| compound | space group | case | theory | remark | result |
|---|---|---|---|---|---|
| MgYSc2Zn4 | R-3m | - | DFT-PBEsol | - | density of states within about 0.4 eV of the Fermi level 0.658 states/eV per atom; shear modulus (Hill average) 34.12 GPa; Young's modulus (Hill average) 88.36 GPa; elastic constant C11 128.2 GPa; elastic constant C12 37.63 GPa; elastic constant C13 52.21 GPa |
| Pd7Cu4Ga | P-3m1 | substitutional Ag impurity at the Pd site (next to 6 Cu and 8 Pd), 1 out of 21 | DFT-r2SCAN | doubtful: the average over energy may be far from the value at the Fermi level itself, and can even change the other way | density of states within about 0.4 eV of the Fermi level 0.468 states/eV per atom |
| HfCuGe2 | P4/nmm | Y substituting for Hf, 1 in 8 | DFT-PBEsol | - | substitution energy 0.00 eV |
| HfPtS4 | P-3m1 | neutral S-on-Pt antisite, 24-atom cell | B1WC | doubtful | calculated widest gap near the Fermi level 0.712 eV; calculated gap between filled and empty levels 0.712 eV |